With LDA, we obtain for trigonal InGa5As3Sb3 in P3m1 a lattice constant a of 4.162 angstrom and a c of 20.61 angstrom.